Simulation summary

[r2SCAN+U] TlVF4 (P4/mbm): computed electronic band gap = 1.6 eV
[r2SCAN] Ni(CN)2 (C2/m): volume = 15 Å3/atom